r²SCAN run on La8PtGe5 (I-4, #82), neutral La vacancy defect (Vac(La)) (9-fold site), 28 atoms per supercell, pure elements as reference finished: formation energy = 2.99 eV
GGA-PBEsol run on Sc5GeSe5 (P-1, #2), neutral native Sc interstitial (Sc(i)), 33 atoms per supercell, pure elements as reference (remark: doubtful: it relaxed to a cell whose proportions differ from the given one's by over 8%) finished: formation energy = -1.81 eV
r²SCAN+SOC run on YCu2Ga2 (P4/nmm), neutral Ga-on-Cu antisite (4-fold site), 30-atom cell, from the pure elements (remark: doubtful: it includes the strain energy of another functional's geometry) finished: formation energy = -0.51 eV
optB86b-vdW run on SnAs (I4mm, #107), neutral antisite As on the Sn sublattice (As(Sn)), tin-rich, 32 atoms/cell (remark: doubtful: it includes the strain energy of another functional's geometry) finished: formation energy = 0.71 eV